DFT results

With DFT (r2SCAN), we obtain for orthorhombic TaScO4 (space group Cmc21, No. 36) a longest Sc–X distance (X = first-shell neighbor) of 2.533 angstrom. With PET-OMAD-S (machine-learned potential), we obtain for orthorhombic Ge7C (space group Pmn21, No. 31) an average volume per atom of 19.7 Å^3/atom. Calculations on NbMoS3Se (space group P3m1) (at 3 GPa) with LDA (VWN) yield a calculated energy band gap of 0.00 eV. Calculations on a sheet of Ti2S2Se with hybrid DFT (HSE06) yield a calculated energy band gap of 0.00 eV. Calculations on monoclinic Ta2WTi (space group C2/m, No. 12) (C2/m ordered phase, 67% dissimilar pairs) with DFT (PBEsol) yield an electronic density of states near the Fermi level (within about 0.4 eV) of 1.250 states/eV per atom and a configurational energy relative to the ordered C2/m structure containing 44% unlike pairs of -7.786 meV per atom. Calculations on SnHfSi2Se8 (space group Pmmm) with DFT (r2SCAN) (remark: doubtful: it includes the strain energy of another functional's geometry) yield an enthalpy of formation of -0.40 eV per atom. Calculations on YCd4SbO4 (space group P4/mmm) (on the lattice of YCd4AsO4) with DFT (PBE) yield an elastic constant C44 of 29.54 GPa, a Poisson's ratio (Hill) of 0.357, a longitudinal sound velocity v_l (polycrystalline) of 4.505 km s⁻¹, a polycrystalline transverse sound velocity of 2.122 km s⁻¹ and a Θ_D (elastic) of 274.3 K. With DFT (PBEsol), we obtain for rhombohedral SnSi4C5 (space group R3m, No. 160) (under biaxial strain of -1.5% in the (0001) plane) a calculated minimum direct energy gap of 2.251 eV. Calculations on PdCo3 (space group Cmmm) with EAM (force field) yield an average volume per atom of 12.3 Å^3/atom. Calculations on TiRuNi2Si8 (space group Cmmm) with PET-OMat-S (machine-learned potential) yield an enthalpy of formation of -0.30 eV per atom. With DFT (PBE), we obtain for tetragonal Ni2Co2FeAl3 (space group I4mm, No. 107) (ε = +1.6% along [100], all other strain components zero) a magnetic moment per atom of 0.65 μ_B/atom. Calculations on HfZrS3Se (space group P3m1) (-1% uniaxial strain along [0001]) with MACE-MPA-0+D3(BJ) (machine-learned potential) yield a ΔE vs. the undeformed cell of 0.322 meV per atom and a uniaxial stress σ (positive in tension) of -0.502 GPa. With DFT (PBEsol), we obtain for orthorhombic TaYBa2F12 (space group C222, No. 21) an average volume per atom of 15.3 Å^3/atom. With rVV10, we obtain for trigonal Sn2Ta2S6TeSe (space group P3m1, No. 156) a crystal density of 5.909 g/cm3, a mean distance to the closest neighbouring atom of 2.597 angstrom, a cell parameter a of 3.635 angstrom, a lattice constant c of 24.51 angstrom and an average Ta-site bond length (first coordination sphere) of 2.568 angstrom. With DFT (PBEsol), we obtain for monoclinic NbTa3O10 (space group Pm, No. 6) (-3.6% biaxial strain parallel to (001), zero out-of-plane strain) a conduction-band effective mass of 0.67 m0. With DFT (PBE), we obtain for B2 AuLi an average volume per atom of 15.1 Å^3/atom.